First-principles data

According to r²SCAN+rVV10 shifted to the HSE06 gap, arsenic triselenide (R-3m, rhombohedral) has a calculated onset above band gap of 0.17 eV, an onset of direct absorption at 10 per μm of 1.26 eV, a direct absorption at 589 nm of 71 per μm and an efficiency of an ideal solar cell 0.5 μm thick by direct absorption of 24.1 %.
At the r²SCAN+rVV10 level, GaPTeS3 (P1, triclinic) shows an electrons per atom (filled shells, Ga 4s) of 1.0, a band centre from the valence band top (filled shells, Ga 4s) of -7.69 eV, an electrons per atom (filled shells, Ga 4p) of 1.8, an electrons per atom (filled shells, P 3p) of 2.9, an electrons per atom (filled shells, Te 5s) of 1.8 and a band centre from the valence band top (filled shells, Te 5s) of -10.34 eV.
At the HSE06 hybrid DFT level, PbPdIrO6 (P-31c) shows a calculated least direct gap of 0.71 eV.
According to r2SCAN meta-GGA, YbFeGe (C2/m) has an electrons per atom (filled shells, Ge 4s) of 1.3, a band centre from the Fermi level (filled shells, Ge 4s) of -9.00 eV, an electrons per atom (filled shells, Ge 4p) of 3.1 and a band centre from the Fermi level (filled shells, Ge 4p) of -3.01 eV.
At the r²SCAN+U level, KFeCl3 (Pnma, orthorhombic) shows an electron effective mass of 48.00 m_e.
According to r2SCAN meta-GGA, ScMn2Pt9 (P4/mmm) has a volume of 15.2 Å³/atom.
According to r²SCAN+rVV10, RbCdBr2F (P21/m, monoclinic) has an electron density of states mass of 0.40 m_e, an effective density of conduction states at 300 K of 6.3e+18 per cm³, a distance to the next conduction band of 0.91 eV, a hole mass of 5.0 m_e, a hole density of states mass of 13 m_e and an effective density of valence states at 300 K of 1.2e+21 per cm³.
According to r²SCAN + SOC, hafnium disulfide (Fd-3m, cubic) has a valence split off energy of 0.17 eV, a valence spin splitting of 0.00 meV, a valence spin splitting coefficient α of 0.00 eV Å, a conduction spin splitting of 0.00 meV and a conduction spin splitting coefficient α of 0.00 eV Å.
At the r2SCAN meta-GGA level, CaZn2Ga6 (P4/mmm, tetragonal) shows a mean Bader charge (Ca) of 1.39 e, a mean Bader charge (Zn) of -0.43 e and a mean Bader charge (Ga) of -0.09 e.
At the r2SCAN meta-GGA level, TiPd9Al2 (P4/mmm) shows a permittivity at 633 nm (ε1) of -1.6 and a permittivity at 633 nm (ε2) of 42.
According to r²SCAN+rVV10, Rb2Li2NpTe4 (C2/m, monoclinic) has a hole mass (along b) of 0.73 m_e, a hole mass (along a) of 1.8 m_e and a hole mass (normal to the ab plane) of 15 m_e.
According to r2SCAN meta-GGA, MgHf2CoIr2Al2 (P-4m2, tetragonal) has a volume of 15.7 Å³/atom.
According to r²SCAN+rVV10, ZnBeTe2 (Pna21) has a bulk over shear modulus of 1.73, a longitudinal sound speed of 4.27 km/s, a transverse sound speed of 2.44 km/s, a mean sound speed of 2.71 km/s, a Debye temperature of 276 K and a minimum lattice thermal conductivity of 0.59 W/(m K).
At the r²SCAN+rVV10 level, Rb5AsS4Cl2 (Amm2, orthorhombic) shows a mean Bader basin volume (Rb) of 28.7 Å³, a mean Bader basin volume (As) of 14.5 Å³, a mean Bader basin volume (S) of 36.9 Å³ and a mean Bader basin volume (Cl) of 37.6 Å³.
At the r2SCAN meta-GGA level, Ni2RhIr (Cm, monoclinic) shows an elastic constant (C11) of 430 GPa, an elastic constant (C12) of 170 GPa, an elastic constant (C13) of 89.3 GPa, an elastic constant (C22) of 451 GPa, an elastic constant (C23) of 216 GPa and an elastic constant (C33) of 348 GPa.
At the HSE06 hybrid DFT level, MgFe2O5 (Cmcm, orthorhombic) shows a calculated band gap of 1.24 eV.